Computed values

We ran r2SCAN on NbIr5 (Cmmm) and found that its electrons per atom (filled shells, Nb 4d) is 4.1, its band centre from the Fermi level (filled shells, Nb 4d) is -3.70 eV, its electrons per atom (filled shells, Ir 5d) is 7.9 and its band centre from the Fermi level (filled shells, Ir 5d) is -3.59 eV.